Formula  System  Theory  Remark  Energy relative to the bulk hexagonal (P-3m1) phase and free H2O at 0 K [meV per cation]
free-standing (01-11) film of 6 cation layers cut from hexagonal (P-3m1) La2O3  orientation referred to a 3.9 Å × 3.9 Å × 6.1 Å cell, 2×1 periodic cell, after adsorption of 1 H2O per 55 Å² on each face  r2SCAN on r2SCAN+rVV10 geometries  not checked against measurements  79.2